Simulation summary

Calculations on the reaction cyclo[C(CHCH3)CCHCHCH]* → cyclo[C(CCH3)CCHCHCH]* + H* on Ni/Si-terminated NiSi(111) with optB88-vdW//rev-vdW-DF2 (remark: the same calculation in rev-vdW-DF2 missed its lab check) yield an ETS − EIS, with the adsorbed reactant as initial state of 1.12 eV.
With rev-vdW-DF2//r²SCAN+rVV10, we obtain for the etch step (*Si)2SiBr2 + HBr(g) → (*Si)SiBr3 + *SiH (HBr breaking the Si-Si back bond; once the site has reacted with 1 HBr) on Si(111), with one Br on each top Si atom (1.15 nm² cell) (remark: not checked against measurements; includes the strain of a crowded layer) an adsorption energy of the reactant in the initial state, negative when bound of -0.23 eV.
With r2SCAN, we obtain for the Ru/a-W2B/Ru junction with an approximately 10 Å film of melt-quenched W2B between hcp Ru(0001) slabs (lowest-energy structure of 3 small-cell samples, stack written from bottom to top, close-packed directions parallel) (remark: a learned potential made the glass; the film has reacted with the leads) a net Bader charge per unit area of the lower Ru of -2.1 e/nm², a σ_Bader(W2B) of 3.8 e/nm² and a top Ru net Bader charge per unit interface area of -1.7 e/nm².
With r²SCAN + Landauer transport, we obtain for Ni solute at the (11-22)[1-100] STGB in hcp Ru (occupying Ru lattice sites, 4.23 solutes per nm²) (remark: this method missed its lab check on pure metals' clean boundaries; may not be converged) a segregation-induced change in GB specific resistance of 0.109 fΩ m², a RA product of 0.501 fΩ m², a mean reflection coefficient for electrons of 45.7 % and a Landauer–Büttiker conductance per unit area of 0.9117 ×10¹⁵ S/m².
With PBE0-D3(BJ)//ωB97X-D3(BJ), we obtain for gaseous HfF2(OH) (name: difluoro(hydroxo)hafnium) (remark: not checked against measurements) a vertical ionization energy of 7.82 eV, an AIE of 7.45 eV, an electron affinity at the fixed neutral geometry of 0.79 eV, an adiabatic electron affinity (EA_a) of 0.86 eV and an anion VDE of 1.17 eV.
With rev-vdW-DF2, we obtain for the band of the bend of SiH bonded to three C (the highest in wavenumber of 3 such; one mode per cell) at the reacting site after the step SiH4(g) → SiH3* + H* (at two bonded surface atoms (bare Si and bare C)) on (11-20)-oriented 4H-SiC with hydrogen surface termination outside the reaction site (lateral cell size 1.1 nm²) (remark: the product may have lower forms) a harmonic frequency of 880 cm-1.
Calculations on tetragonal SnO2 (P42/mnm) doped with 5.7×10²⁰ cm⁻³ Nb (2.08% of the Sn sites) (neutral dopants in a periodic supercell, undoped r2SCAN lattice parameters, without SOC) with TASK on r²SCAN geometries (remark: not checked against measurements; dopant states pin the Fermi level, so the carrier count is an estimate) yield a ratio of doped to pristine conduction band velocity where EF would lie with one electron per dopant, corrected for the array's zone folding of 0.98, a spectral weight of the unfolded conduction band at the level corresponding to one electron per dopant of 94 %, a Nb-derived fraction of the conduction band (CB) at the nominal Fermi level for one electron per impurity of 2.1 % and a contribution of the replaced host atom to the conduction band before doping, at the Fermi level for one electron per dopant of 1.2 %.
With HSE06 on r²SCAN geometries, we obtain for a Ga atom (bonded to 4 O; 3.98 Å from the defect) at an O vacancy holding one H (charge -1; as H on metal; the missing O was bonded to 2 In and 1 Ga; nearest metals Ga at 2.1 Å, Ga at 2.3 Å, In at 2.6 Å, In at 2.8 Å and In at 3.5 Å) in amorphous InGaZnO4 (a-InGaZnO4) (remark: such values missed their lab check; a learned potential made the glass; it may ionize in a larger cell; metals trap two of the electrons, and in HSE06 such forms are almost never as stable as charge +1) a ⁷¹Ga NMR quadrupolar coupling parameter C_Q of -12.1 MHz.
With r2SCAN, we obtain for TaInS2 [No. 187] (DFT-r2SCAN optimised crystal structure) a Sharvin conductance per unit area through the (0001) plane of 0.213 ×10¹⁵ S/m², a Sharvin conductance per unit area through the (10-10) plane of 0.377 ×10¹⁵ S/m², a Sharvin conductance per unit area through the (11-20) plane of 0.375 ×10¹⁵ S/m² and a Sharvin conductance per unit area through the (10-11) plane of 0.380 ×10¹⁵ S/m².
Calculations on Co on Hf's site in monoclinic HfO2 [P21/c] (charge +2, spin 3/2, about C1 symmetry, nucleus: O with 1 Co at 1.90 Å and 3 Hf at 2.17 to 2.29 Å, 1.9 Å from the atom with the most spin) with r²SCAN on HSE06 geometries (remark: a lower, rearranged state exists; the ground state is unsure) yield a quadrupolar coupling constant χ of oxygen-17 of -5.80 MHz and an atomic spin population (Voronoi partitioning) of -0.043 electrons.
With B2GP-PLYP-D3(BJ)//ωB97X-D3(BJ), we obtain for the gas-phase dissociative ionization e⁻ + Si(vinyl)F2 → SiF2 + C2H3⁺ + 2 e⁻ (remark: not checked against measurements) a thermodynamic threshold (T = 0 K) of 10.72 eV.
Calculations on a Si atom (bonded to 3 C at 1.88 to 1.89 Å; 0.0 Å from the defect's centre; 0.8 Å into the 4H-SiC from the interface at the Si face (0001) of 4H-SiC) at a Si dangling bond (backed by three C) (charge 0; spin moment 1 μB; 0.8 Å into the 4H-SiC from the interface at the Si face (0001) of 4H-SiC) in a stack of SiO2 on the polar faces of 4H-SiC (model 2) with r²SCAN ΔSCF on HSE06 geometries (remark: atoms' shifts narrowly missed their lab check; one small model of the interface; the mean of any spin-split line; the frozen core made Si's shifts 12% too large in test molecules) yield a Si 2p binding energy shift with respect to the same atom without the defect of -0.02 eV.